cubic Cu [#225], (111) cleavage with Nb replacing Cu atoms at the fracture plane, niobium sheet concentration 4.52/nm², equivalent to 1 in every 4 primitive planar cells, neutral supercell, split at an interlayer distance of 2.06 Å by RPBE on rescaled r2SCAN geometries (remark: the same calculation in r2SCAN missed its lab check) → change in the relaxed work of separation per Nb atom (its segregation energy from the crystal to the new surface, negative if it embrittles) 0.20 eV, relative change in the relaxed work of separation (from the pure crystal's) 6.0 %